Simulation summary

formula & system & method & remark & result \\
\hline
an isolated pair of neutral Br and Bi atoms & lowest electronic state found, relative to the separate atoms & scalar-relativistic LDA & not checked against measurements & two-body interaction energy at 0.8 Å separation 665.3 eV; two-body interaction energy at 0.9 Å separation 410.8 eV; two-body interaction energy at 1 Å separation 259.0 eV \\
Zr–Zr pair (neutral atoms, isolated) & pair energy minus the sum of the isolated-atom energies, lowest state found & scalar-relativistic ωB97M-V & not checked against measurements & two-body interaction energy at 0.3 Å separation 9826.1 eV; two-body interaction energy at 0.4 Å separation 4670.1 eV; two-body interaction energy at 0.45 Å separation 3344.8 eV; two-body interaction energy at 0.5 Å separation 2386.0 eV; two-body interaction energy at 0.6 Å separation 1313.0 eV; two-body interaction energy at 0.7 Å separation 787.6 eV \\
an isolated pair of neutral Cr and Cu atoms & lowest electronic state found, relative to the separate atoms & scalar-relativistic CCSD(T) & not checked against measurements; less sure, as one determinant describes the pair poorly & two-body interaction energy at 1 Å separation 75.59 eV; two-body interaction energy at 1.1 Å separation 47.33 eV; two-body interaction energy at 1.4 Å separation 11.71 eV; two-body interaction energy at 1.6 Å separation 4.168 eV \\
an isolated pair of neutral C and S atoms & lowest electronic state found, relative to the separate atoms & scalar-relativistic MP2 & not checked against measurements & two-body interaction energy at 0.07 Å separation 12350.0 eV; two-body interaction energy at 0.1 Å separation 7317.5 eV; two-body interaction energy at 0.125 Å separation 5147.5 eV; two-body interaction energy at 0.2 Å separation 2318.8 eV; two-body interaction energy at 0.25 Å separation 1511.1 eV; two-body interaction energy at 0.3 Å separation 1017.2 eV \\
neutral Ar atom interacting with a neutral W atom in vacuum & pair energy minus the sum of the isolated-atom energies, lowest state found & scalar-relativistic ωB97M-V & not checked against measurements; lacks spin-orbit coupling, which matters here & two-body interaction energy at 1.6 Å separation 12.61 eV; two-body interaction energy at 1.8 Å separation 5.551 eV; two-body interaction energy at 2 Å separation 2.476 eV; two-body interaction energy at 2.2 Å separation 1.208 eV; two-body interaction energy at 2.4 Å separation 0.704 eV; two-body interaction energy at 2.6 Å separation 0.453 eV \\
neutral Sn atom interacting with a neutral Hf atom in vacuum & pair energy minus the sum of the isolated-atom energies, lowest state found & scalar-relativistic ωB97M-V & not checked against measurements & two-body interaction energy at 0.9 Å separation 431.6 eV; two-body interaction energy at 1 Å separation 273.1 eV \\
neutral He atom interacting with a neutral O atom in vacuum & pair energy minus the sum of the isolated-atom energies, lowest state found & scalar-relativistic Hartree-Fock & not checked against measurements & two-body interaction energy at 1.2 Å separation 3.990 eV; two-body interaction energy at 1.3 Å separation 2.772 eV; two-body interaction energy at 1.4 Å separation 1.909 eV; two-body interaction energy at 1.5 Å separation 1.304 eV; two-body interaction energy at 1.6 Å separation 0.884 eV; two-body interaction energy at 1.8 Å separation 0.399 eV \\
neutral Mg atom interacting with a neutral Sn atom in vacuum & pair energy minus the sum of the isolated-atom energies, lowest state found & scalar-relativistic ωB97M-V & not checked against measurements & two-body interaction energy at 0.2 Å separation 10711.8 eV; two-body interaction energy at 0.25 Å separation 6593.2 eV; two-body interaction energy at 0.3 Å separation 4370.7 eV; two-body interaction energy at 0.35 Å separation 3049.0 eV; two-body interaction energy at 0.4 Å separation 2165.9 eV; two-body interaction energy at 0.45 Å separation 1558.0 eV \\
neutral F atom interacting with a neutral Fe atom in vacuum & pair energy minus the sum of the isolated-atom energies, lowest state found & scalar-relativistic r2SCAN & not checked against measurements & two-body interaction energy at 0.125 Å separation 11313.7 eV; two-body interaction energy at 0.15 Å separation 8183.9 eV; two-body interaction energy at 0.2 Å separation 4645.8 eV; two-body interaction energy at 0.25 Å separation 2882.2 eV; two-body interaction energy at 0.3 Å separation 1922.7 eV; two-body interaction energy at 0.35 Å separation 1345.6 eV \\
neutral Mn atom interacting with a neutral Cs atom in vacuum & pair energy minus the sum of the isolated-atom energies, lowest state found & scalar-relativistic Hartree-Fock & not checked against measurements & two-body interaction energy at 2.2 Å separation 4.884 eV; two-body interaction energy at 2.4 Å separation 3.191 eV; two-body interaction energy at 2.6 Å separation 2.239 eV; two-body interaction energy at 2.8 Å separation 1.634 eV; two-body interaction energy at 3 Å separation 1.160 eV; two-body interaction energy at 3.25 Å separation 0.756 eV \\
an isolated pair of neutral Se and Rh atoms & lowest electronic state found, relative to the separate atoms & scalar-relativistic r2SCAN & not checked against measurements & two-body interaction energy at 0.3 Å separation 9457.3 eV; two-body interaction energy at 0.35 Å separation 6316.0 eV; two-body interaction energy at 0.4 Å separation 4431.5 eV; two-body interaction energy at 0.45 Å separation 3191.8 eV; two-body interaction energy at 0.5 Å separation 2270.0 eV; two-body interaction energy at 0.6 Å separation 1220.5 eV \\
an isolated pair of neutral Sr and Pb atoms & lowest electronic state found, relative to the separate atoms & scalar-relativistic Hartree-Fock & not checked against measurements & two-body interaction energy at 0.8 Å separation 727.4 eV; two-body interaction energy at 0.9 Å separation 452.2 eV; two-body interaction energy at 1 Å separation 289.7 eV \\
neutral Ba atom interacting with a neutral Os atom in vacuum & pair energy minus the sum of the isolated-atom energies, lowest state found & scalar-relativistic MP2 & not checked against measurements; lacks spin-orbit coupling, which matters here & two-body interaction energy at 1.2 Å separation 128.6 eV; two-body interaction energy at 1.3 Å separation 79.90 eV; two-body interaction energy at 1.4 Å separation 48.90 eV; two-body interaction energy at 1.5 Å separation 29.02 eV; two-body interaction energy at 1.6 Å separation 16.24 eV; two-body interaction energy at 2.2 Å separation -1.966 eV \\
neutral Sn atom interacting with a neutral Cs atom in vacuum & pair energy minus the sum of the isolated-atom energies, lowest state found & scalar-relativistic MP2 & not checked against measurements & two-body interaction energy at 0.45 Å separation 4991.8 eV; two-body interaction energy at 0.5 Å separation 3688.2 eV; two-body interaction energy at 0.6 Å separation 2066.6 eV; two-body interaction energy at 0.7 Å separation 1228.1 eV; two-body interaction energy at 0.8 Å separation 784.0 eV; two-body interaction energy at 0.9 Å separation 500.4 eV \\
neutral He atom interacting with a neutral Cr atom in vacuum & pair energy minus the sum of the isolated-atom energies, lowest state found & scalar-relativistic MP2 & not checked against measurements & two-body interaction energy at 0.3 Å separation 492.7 eV; two-body interaction energy at 0.35 Å separation 336.9 eV; two-body interaction energy at 0.4 Å separation 236.8 eV; two-body interaction energy at 0.45 Å separation 171.0 eV; two-body interaction energy at 0.5 Å separation 126.8 eV; two-body interaction energy at 0.6 Å separation 74.91 eV \\
neutral Mn atom interacting with a neutral Au atom in vacuum & pair energy minus the sum of the isolated-atom energies, lowest state found & scalar-relativistic PBE0 & not checked against measurements & two-body interaction energy at 1.3 Å separation 42.63 eV; two-body interaction energy at 1.4 Å separation 27.59 eV; two-body interaction energy at 1.5 Å separation 17.88 eV; two-body interaction energy at 1.6 Å separation 10.81 eV; two-body interaction energy at 1.8 Å separation 2.990 eV; two-body interaction energy at 2 Å separation -0.367 eV \\
neutral N atom interacting with a neutral V atom in vacuum & pair energy minus the sum of the isolated-atom energies, lowest state found & scalar-relativistic Hartree-Fock & not checked against measurements & two-body interaction energy at 0.1 Å separation 11630.8 eV; two-body interaction energy at 0.125 Å separation 8139.5 eV; two-body interaction energy at 0.15 Å separation 5967.7 eV; two-body interaction energy at 0.2 Å separation 3462.5 eV; two-body interaction energy at 0.25 Å separation 2152.3 eV; two-body interaction energy at 0.3 Å separation 1420.4 eV \\
neutral B atom interacting with a neutral Cl atom in vacuum & pair energy minus the sum of the isolated-atom energies, lowest state found & scalar-relativistic CCSD(T) & not checked against measurements & two-body interaction energy at 1.3 Å separation -0.908 eV; two-body interaction energy at 1.4 Å separation -3.214 eV \\
neutral Al atom interacting with a neutral Pb atom in vacuum & pair energy minus the sum of the isolated-atom energies, lowest state found & scalar-relativistic r2SCAN & not checked against measurements; lacks spin-orbit coupling, which matters here & two-body interaction energy at 1 Å separation 134.9 eV; two-body interaction energy at 1.1 Å separation 86.86 eV; two-body interaction energy at 1.2 Å separation 56.99 eV; two-body interaction energy at 1.3 Å separation 37.91 eV; two-body interaction energy at 1.4 Å separation 25.35 eV; two-body interaction energy at 1.5 Å separation 16.86 eV \\
neutral Y atom interacting with a neutral Lu atom in vacuum & pair energy minus the sum of the isolated-atom energies, lowest state found & scalar-relativistic MP2 & not checked against measurements; far from CCSD(T), as second order isn't enough & two-body interaction energy at 1.6 Å separation 15.86 eV; two-body interaction energy at 1.8 Å separation 6.307 eV \\
neutral Ag atom interacting with a neutral Tl atom in vacuum & pair energy minus the sum of the isolated-atom energies, lowest state found & scalar-relativistic LDA & not checked against measurements & two-body interaction energy at 0.9 Å separation 496.0 eV; two-body interaction energy at 1 Å separation 316.5 eV; two-body interaction energy at 1.1 Å separation 204.4 eV \\
neutral O atom interacting with a neutral Ne atom in vacuum & pair energy minus the sum of the isolated-atom energies, lowest state found & scalar-relativistic Hartree-Fock & not checked against measurements & two-body interaction energy at 0.3 Å separation 864.0 eV; two-body interaction energy at 0.35 Å separation 601.6 eV; two-body interaction energy at 0.4 Å separation 424.2 eV; two-body interaction energy at 0.45 Å separation 303.0 eV; two-body interaction energy at 0.5 Å separation 219.8 eV; two-body interaction energy at 0.6 Å separation 119.1 eV \\
neutral Al atom interacting with a neutral As atom in vacuum & pair energy minus the sum of the isolated-atom energies, lowest state found & scalar-relativistic ωB97M-V & not checked against measurements & two-body interaction energy at 0.5 Å separation 863.0 eV; two-body interaction energy at 0.6 Å separation 500.8 eV; two-body interaction energy at 0.7 Å separation 288.5 eV; two-body interaction energy at 0.8 Å separation 171.1 eV; two-body interaction energy at 0.9 Å separation 106.3 eV; two-body interaction energy at 1 Å separation 68.76 eV \\
an isolated pair of neutral Sb and Te atoms & lowest electronic state found, relative to the separate atoms & scalar-relativistic Hartree-Fock & not checked against measurements & two-body interaction energy at 0.35 Å separation 9658.4 eV; two-body interaction energy at 0.4 Å separation 6771.5 eV; two-body interaction energy at 0.45 Å separation 4921.3 eV; two-body interaction energy at 0.5 Å separation 3653.1 eV; two-body interaction energy at 0.6 Å separation 2077.0 eV; two-body interaction energy at 0.7 Å separation 1225.7 eV \\
an isolated pair of neutral Si and Zr atoms & lowest electronic state found, relative to the separate atoms & scalar-relativistic Hartree-Fock & not checked against measurements & two-body interaction energy at 0.2 Å separation 10384.9 eV; two-body interaction energy at 0.25 Å separation 6377.8 eV; two-body interaction energy at 0.3 Å separation 4157.4 eV; two-body interaction energy at 0.35 Å separation 2865.1 eV; two-body interaction energy at 0.4 Å separation 2067.6 eV; two-body interaction energy at 0.45 Å separation 1524.4 eV \\
neutral As atom interacting with a neutral Ru atom in vacuum & pair energy minus the sum of the isolated-atom energies, lowest state found & scalar-relativistic MP2 & not checked against measurements & two-body interaction energy at 1.8 Å separation -1.834 eV \\
neutral S atom interacting with a neutral Ti atom in vacuum & pair energy minus the sum of the isolated-atom energies, lowest state found & scalar-relativistic r2SCAN & not checked against measurements; r2SCAN's free Ti atom has a configuration that isn't the lowest in CCSD(T) & two-body interaction energy at 1.4 Å separation 9.303 eV; two-body interaction energy at 1.5 Å separation 3.824 eV; two-body interaction energy at 1.6 Å separation 0.100 eV; two-body interaction energy at 1.8 Å separation -3.876 eV \\
neutral O atom interacting with a neutral Cr atom in vacuum & pair energy minus the sum of the isolated-atom energies, lowest state found & scalar-relativistic MP2 & not checked against measurements & two-body interaction energy at 0.125 Å separation 9511.4 eV; two-body interaction energy at 0.15 Å separation 6930.7 eV; two-body interaction energy at 0.2 Å separation 3973.9 eV; two-body interaction energy at 0.25 Å separation 2458.1 eV; two-body interaction energy at 0.3 Å separation 1623.3 eV; two-body interaction energy at 0.35 Å separation 1131.8 eV \\
an isolated pair of neutral B and Zr atoms & lowest electronic state found, relative to the separate atoms & scalar-relativistic ωB97M-V & not checked against measurements & two-body interaction energy at 1.5 Å separation 0.493 eV; two-body interaction energy at 1.6 Å separation -0.875 eV; two-body interaction energy at 1.8 Å separation -1.962 eV \\
neutral Li atom interacting with a neutral Hg atom in vacuum & pair energy minus the sum of the isolated-atom energies, lowest state found & scalar-relativistic PBE0 & not checked against measurements & two-body interaction energy at 2.6 Å separation -0.086 eV \\
neutral N atom interacting with a neutral Co atom in vacuum & pair energy minus the sum of the isolated-atom energies, lowest state found & scalar-relativistic MP2 & not checked against measurements; less sure, as one determinant describes the pair poorly & two-body interaction energy at 0.45 Å separation 547.8 eV \\
neutral V atom interacting with a neutral Ni atom in vacuum & pair energy minus the sum of the isolated-atom energies, lowest state found & scalar-relativistic r2SCAN & not checked against measurements; r2SCAN's free V atom has a configuration that isn't the lowest in CCSD(T) & two-body interaction energy at 1.4 Å separation 5.124 eV; two-body interaction energy at 1.5 Å separation 2.085 eV; two-body interaction energy at 1.6 Å separation 0.265 eV; two-body interaction energy at 1.8 Å separation -1.459 eV; two-body interaction energy at 2 Å separation -1.955 eV \\